Computed values

AuCuSn₂ (space group P-3m1)
functional: GGA-PBEsol
remark: without LO-TO splitting
highest zone-center phonon frequency: 211 cm⁻¹

Y₂CoAgBi₂ (space group R3m), (11-20) facet, 9.3 Å thin film
functional: GGA-PBEsol
ionization potential: 3.69 eV